DFT results

Q: What does DFT-PBEsol give for NbO (Pm-3m) (under biaxial strain of +3% in the (110) plane)?
A: The lowest optical-branch frequency at the BZ center (negative for an imaginary mode) is 126.5 cm^-1.

Task: estimate the rVV10 result for HfTe2 (P63mc) (at 1.5 GPa).
Answer: lowest optical-branch frequency at the BZ center (negative for an imaginary mode) 20.98 cm^-1

Task: estimate the DFT-HSE06 result for NbGe2 (Fddd).
Answer: lowest optical-branch frequency at the BZ center (negative for an imaginary mode) 103.9 cm^-1

Task: estimate the HSE12s result for AlNbO4 (I41md) ([001], [100] shear strain component = +0.75%).
Answer: lowest optical-branch frequency at the BZ center (negative for an imaginary mode) 96.54 cm^-1

Task: estimate the DFT-HSE06 result for Cr3Si-type Ta3Pt.
Answer: lowest optical-branch frequency at the BZ center (negative for an imaginary mode) 52.10 cm^-1

Task: estimate the DFT-PBEsol result for SrOF (C2/m) (on the lattice of CaOF).
Answer: lowest optical-branch frequency at the BZ center (negative for an imaginary mode) 45.11 cm^-1, mean electronic dielectric constant ε∞ 2.855 and directionally averaged long-wavelength refractive index 1.690

Q: What does DFT-PBEsol give for K2NaIrH6 (Fm-3m)?
A: The lowest optical-branch frequency at the BZ center (negative for an imaginary mode) is 123.3 cm^-1, the mean electronic dielectric constant ε∞ is 3.539, the directionally averaged long-wavelength refractive index is 1.881 and the linear birefringence (e-ray index minus o-ray index) is 0.000.

Task: estimate the DFT-r2SCAN result for Sr2ZnO2Br2 (C2/m).
Answer: lowest optical-branch frequency at the BZ center (negative for an imaginary mode) 61.15 cm^-1, mean electronic dielectric constant ε∞ 3.500 and directionally averaged long-wavelength refractive index 1.871